monoclinic CeK₂Li₂Se₄ (space group C2/m) by r²SCAN+rVV10 -> mean atoms-in-molecules (AIM) basin volume for K 22.2 Å^3, mean atoms-in-molecules (AIM) basin volume for Li 3.6 Å^3, mean atoms-in-molecules (AIM) basin volume for Ce 19.5 Å^3, mean atoms-in-molecules (AIM) basin volume for Se 40.7 Å^3
orthorhombic FeIrNiTi (space group Pmmm) by DFT (r2SCAN) -> ρλ product along the least favorable axis 12.7 ×10⁻¹⁶ Ω m², spin polarization P of the electric current -44 %
tetragonal NbTi₉Zn₂ (space group P4/mmm) by DFT (r2SCAN) -> average Bader charge of Ti 0.54 e, average Bader charge of Nb -1.68 e, average Bader charge of Zn -1.59 e
CaNiPdGa2 (space group I-4m2) by DFT (r2SCAN) -> average Bader charge of Ca 1.41 e, average Bader charge of Ni -0.33 e, average Bader charge of Pd -0.81 e, average Bader charge of Ga -0.14 e
monoclinic Au₂Ba₃Sr₂ (space group C2/m) by DFT (r2SCAN) -> shortest Sr–Au distance 3.20 Å, shortest Ba–Au distance 3.33 Å
rhombohedral Au₁₇Sr₂ (space group R-3m) by DFT (r2SCAN) -> average interband contribution to Im(ε) in the 800–2500 nm range 48
Sr3Pt2Al9 (space group Immm) by DFT (r2SCAN) -> V/N 21 Å³ per atom
tetragonal PbTaTi₂ (space group P4/mmm) by DFT (r2SCAN) -> ρλ product along the least favorable axis 15.3 ×10⁻¹⁶ Ω m²